Compound  Symmetry  Functional  Result
PdAuTe4  P2/m  r2SCAN+rVV10  absorption of a small sphere in water (400 to 700 nm) 16 μm²/μm³; absorption of a small sphere in water (700 to 1350 nm) 3.2 μm²/μm³
In3AsS3  Cm  r2SCAN+rVV10 shifted to the HSE06 gap  refractive index at 589 nm (along b) 2.69; refractive index at 589 nm (at 13° from a) 2.86; refractive index at 589 nm (at 25° from c) 2.93
K5O2Cl  I4/mcm  DFT (r2SCAN)  energy above hull 35 meV/atom; cohesive energy 2.80 eV/atom; density 2.30 g/cm³
MgZn2Ga3  Cmmm  DFT (r2SCAN)  mean Bader basin volume (Mg) 6.0 Å³; mean Bader basin volume (Zn) 16.6 Å³; mean Bader basin volume (Ga) 20.0 Å³
NiTh6Cl15  Im-3m  r2SCAN+rVV10  sizes of spin moments (with spin-orbit coupling, Ni) 0.31 μB; net spin moment (with spin-orbit coupling) 0.99 μB per formula unit
Nb7Fe6B8  P6/m  DFT (r2SCAN)  states at the Fermi level per eV per atom of its element (Nb 4d) 0.36; states at the Fermi level per eV per atom of its element (Fe 3d) 0.54; states at the Fermi level per eV per atom of its element (B 2p) 0.065
Na3UGe2Te6  C2/m  r2SCAN+rVV10  distance to the next valence band of its spin 0.00 eV
C6H17NO2P2  P-1  r2SCAN+rVV10  calculated band gap 5.06 eV